| compound | space group | functional | result |
|---|---|---|---|
| Ac2P3N7 | #15 | r2SCAN + spin-orbit coupling | valence spin splitting 0.00 meV; valence spin splitting coefficient α 0.00 eV Å; conduction spin splitting 0.00 meV; conduction spin splitting coefficient α 0.00 eV Å |
| K2PtO2 | Cmc21 | r2SCAN + spin-orbit coupling | valence spin splitting 19 meV; conduction spin splitting 27 meV |
| Y2InO4Br | #63 | r2SCAN + spin-orbit coupling | valence spin splitting 0.00 meV; valence spin splitting coefficient α 0.00 eV Å; conduction spin splitting 0.00 meV; conduction spin splitting coefficient α 0.00 eV Å |
| Ba3CdTa2O9 | P-3m1 | r2SCAN + spin-orbit coupling | valence spin splitting 0.00 meV; valence spin splitting coefficient α 0.00 eV Å; conduction split off energy 0.32 eV; conduction spin splitting 0.00 meV; conduction spin splitting coefficient α 0.00 eV Å |
| Cu2InAlSe2S2 | C2 | r2SCAN + spin-orbit coupling | valence spin splitting 1 meV; valence spin splitting coefficient α 0.06 eV Å; conduction spin splitting 1 meV; conduction spin splitting coefficient α 0.12 eV Å |
| Rb3AgSi4 | #59 | r2SCAN + spin-orbit coupling | valence spin splitting 0.00 meV; valence spin splitting coefficient α 0.00 eV Å; conduction spin splitting 0.00 meV; conduction spin splitting coefficient α 0.00 eV Å |
| C13H18N4S | P-1 | r2SCAN + spin-orbit coupling | valence spin splitting 0.00 meV; valence spin splitting coefficient α 0.00 eV Å; conduction spin splitting 0.00 meV; conduction spin splitting coefficient α 0.00 eV Å |
| RbYS4 | #125 | r2SCAN + spin-orbit coupling | valence spin splitting 0.00 meV; valence spin splitting coefficient α 0.00 eV Å; conduction spin splitting 0.00 meV; conduction spin splitting coefficient α 0.00 eV Å |
| C14H13IN2O3 | #2 | r2SCAN + spin-orbit coupling | valence spin splitting 0.00 meV; valence spin splitting coefficient α 0.00 eV Å; conduction spin splitting 0.00 meV; conduction spin splitting coefficient α 0.00 eV Å |
| Ba2NbO(PO4)2F | #4 | r2SCAN + spin-orbit coupling | valence spin splitting 0.00 meV; conduction spin splitting 0.00 meV |
| C12H18MoN4O4 | #9 | r2SCAN + spin-orbit coupling | valence spin splitting 0.00 meV; conduction spin splitting 5 meV |
| C5H5CuIN3O2 | #14 | r2SCAN + spin-orbit coupling | valence spin splitting 0.00 meV; valence spin splitting coefficient α 0.00 eV Å; conduction spin splitting 0.00 meV; conduction spin splitting coefficient α 0.00 eV Å |
| TlAgV2O6 | #15 | r2SCAN + spin-orbit coupling | valence spin splitting 0.00 meV; valence spin splitting coefficient α 0.00 eV Å; conduction spin splitting 0.00 meV; conduction spin splitting coefficient α 0.00 eV Å |
| lithium triflate | #14 | r2SCAN + spin-orbit coupling | valence spin splitting 0.00 meV; valence spin splitting coefficient α 0.00 eV Å; conduction spin splitting 0.00 meV; conduction spin splitting coefficient α 0.00 eV Å |
| RbK3Na2Br6 | #12 | r2SCAN + spin-orbit coupling | valence spin splitting 0.00 meV; valence spin splitting coefficient α 0.00 eV Å; conduction spin splitting 0.00 meV; conduction spin splitting coefficient α 0.00 eV Å |
| MgScAlO4 | #74 | r2SCAN + spin-orbit coupling | valence spin splitting 0.00 meV; valence spin splitting coefficient α 0.00 eV Å; conduction spin splitting 0.00 meV; conduction spin splitting coefficient α 0.00 eV Å |
| Tl2SrCaCl6 | #146 | r2SCAN + spin-orbit coupling | valence spin splitting 0.00 meV; conduction spin splitting 69 meV; conduction spin splitting coefficient α 0.40 eV Å |
| ScVTe2O8 | #14 | r2SCAN + spin-orbit coupling | valence spin splitting 0.00 meV; valence spin splitting coefficient α 0.00 eV Å; conduction spin splitting 0.00 meV; conduction spin splitting coefficient α 0.00 eV Å |
| NiZr2S4 | Cm | r2SCAN + spin-orbit coupling | valence spin splitting 0.00 meV; valence spin splitting coefficient α 0.11 eV Å; conduction spin splitting 7 meV; conduction spin splitting coefficient α 0.10 eV Å |
| o'-P2O5 | Pnma | r2SCAN + spin-orbit coupling | valence spin splitting 0.00 meV; valence spin splitting coefficient α 0.00 eV Å; conduction spin splitting 0.00 meV; conduction spin splitting coefficient α 0.00 eV Å |
| Al2UO6 | #12 | r2SCAN + spin-orbit coupling | valence spin splitting 0.00 meV; valence spin splitting coefficient α 0.00 eV Å; conduction spin splitting 0.00 meV; conduction spin splitting coefficient α 0.00 eV Å |
| Rb2GaAs2 | #14 | r2SCAN + spin-orbit coupling | valence spin splitting 0.00 meV; valence spin splitting coefficient α 0.00 eV Å; conduction spin splitting 0.00 meV; conduction spin splitting coefficient α 0.00 eV Å |
| orthorhombic lanthanum rhodate | - | r2SCAN + spin-orbit coupling | valence spin splitting 0.00 meV; valence spin splitting coefficient α 0.00 eV Å; conduction spin splitting 0.00 meV; conduction spin splitting coefficient α 0.00 eV Å |
| K2SiN2 | #72 | r2SCAN + spin-orbit coupling | valence spin splitting 0.00 meV; valence spin splitting coefficient α 0.00 eV Å; conduction spin splitting 0.00 meV; conduction spin splitting coefficient α 0.00 eV Å |